First-principles data

When a neutral vacancy on the Bi sublattice in Na$_{3}$Au$_{2}$Bi$_{3}$ (Cmcm) (Bi-rich growth conditions) is calculated with r2SCAN, the formation energy is 0.70 eV.

When a neutral vacancy on the Pb sublattice in SrPbSe$_{2}$ (P4/mmm) (Pb-rich growth conditions) is calculated with r2SCAN+rVV10, the formation energy is 2.54 eV.

When a neutral vacancy on the Si sublattice in orthorhombic Ba$_{2}$SiO$_{4}$ (Pnma) (Si-rich growth conditions) is calculated with r2SCAN, the formation energy is 12.41 eV.

When a neutral vacancy on the O sublattice in Pb$_{3}$CdNb$_{2}$O$_{9}$ (Cm) (O-rich growth conditions) is calculated with r2SCAN, the formation energy is 3.37 eV.

When a neutral vacancy on the W sublattice in RbLuW$_{2}$O$_{8}$ (P-3m1) (W-rich growth conditions) is calculated with r2SCAN, the formation energy is 12.56 eV.

When a neutral vacancy on the Cr sublattice in Mn$_{3}$Cr(PO$_{4}$)$_{4}$ (Pm) (Cr-rich growth conditions) is calculated with r2SCAN+U, the formation energy is 9.86 eV.

When a neutral vacancy on the O sublattice in Sr$_{2}$ScCrAsO$_{3}$ (P4/nmm) (O-rich growth conditions) is calculated with r2SCAN, the formation energy is 5.49 eV.

We ran r2SCAN on a neutral vacancy on the O sublattice in NiSn(BO$_{3}$)$_{2}$ (R-3) (O-rich growth conditions) and found that its formation energy is 5.55 eV.

We ran r2SCAN+U on a neutral vacancy on the O sublattice in Mg$_{2}$NiIrO$_{6}$ (R3) (O-rich growth conditions) and found that its formation energy is 3.21 eV.

We ran r2SCAN on a neutral vacancy on the Se sublattice in K$_{2}$PdSe$_{2}$ (Immm) (Se-rich growth conditions) and found that its formation energy is 2.69 eV.

We ran r2SCAN on a neutral In vacancy in Y2InN (Cmcm) (In-rich) and found that its formation energy is 1.94 eV.

When a neutral vacancy on the Se sublattice in ordered Mg$_{0.6}$Hg$_{0.4}$Se (Imm2) (Se-rich growth conditions) is calculated with r2SCAN+rVV10, the formation energy is 2.37 eV.

We ran r2SCAN on a neutral vacancy on the Co sublattice in VCoPt$_{2}$ (P4/mmm) (Co-rich growth conditions) and found that its formation energy is 1.26 eV.

We ran r2SCAN on a neutral vacancy on the Pd sublattice in Gd$_{3}$Pd$_{2}$Tl$_{3}$ (P-62m) (Pd-rich growth conditions) and found that its formation energy is 1.74 eV.

When a neutral vacancy on the S sublattice in CdAl$_{4}$As$_{4}$S (R3m) (S-rich growth conditions) is calculated with r2SCAN+rVV10, the formation energy is 3.18 eV.

When a neutral vacancy on the Ag sublattice in Ag$_{2}$InGaTe$_{2}$Se$_{2}$ (C2) (Ag-rich growth conditions) is calculated with r2SCAN, the formation energy is 0.63 eV.

We ran r2SCAN+rVV10 on a neutral vacancy on the Te sublattice in Hg$_{4}$CdTeSe$_{4}$ (I-4m2) (Te-rich growth conditions) and found that its formation energy is 1.13 eV.

When a neutral Fe vacancy in FePd13 (C2/m) (Fe-rich) is calculated with r2SCAN, the formation energy is 1.92 eV.

We ran r2SCAN on a neutral O vacancy in Zr4CuO2 (Cmcm) (O-rich) and found that its formation energy is 5.67 eV.

We ran r2SCAN+U on a neutral vacancy on the Si sublattice in MgVSi$_{2}$O$_{6}$ (C2/c) (Si-rich growth conditions) and found that its formation energy is 5.29 eV.

When a neutral vacancy on the S sublattice in CuSbS$_{3}$ (R-3) (S-rich growth conditions) is calculated with HSE06+D3, the formation energy is 1.85 eV.

We ran r2SCAN on a neutral O vacancy in PdAs2O6 (P-31m) (O-rich) and found that its formation energy is 3.74 eV.

When a neutral vacancy on the Mn sublattice in Ag$_{2}$NiMnO$_{4}$ (P2/m) (Mn-rich growth conditions) is calculated with r2SCAN+U, the formation energy is 7.84 eV.

When a neutral vacancy on the Ca sublattice in Ca$_{2}$Au$_{6}$Sb (P-3m1) (Ca-rich growth conditions) is calculated with r2SCAN, the formation energy is 3.46 eV.